{"compound": "InGaZnO4 (amorphous)", "system": "O atom (bonded to 3 In; 2.46 Å from the defect) at an O vacancy (charge +2; the missing O was bonded to 3 In and 1 Ga; nearest metals In at 2.1 Å, Ga at 2.3 Å, In at 2.5 Å, In at 3.0 Å and Ga at 3.3 Å)", "method": "HSE06 on r²SCAN geometries", "remark": "such values missed their lab check; a learned potential made the glass; includes a lasting rearrangement of the glass", "¹⁷O quadrupolar coupling constant C_Q [MHz]": 6.84}
{"compound": "In-Ga-Zn oxide (amorphous, 5:1:6 metal atomic ratio)", "system": "O atom (bonded to 1 In and 3 Zn; 3.35 Å from the defect) at interstitial H (charge +1; as a hydroxyl; nearest metals Zn at 2.4 Å, Zn at 2.4 Å, In at 2.5 Å, Zn at 2.8 Å and In at 2.9 Å)", "method": "LAK on r²SCAN geometries", "remark": "such values missed their lab check; a learned potential made the glass", "¹⁷O quadrupolar coupling constant C_Q [MHz]": 3.25}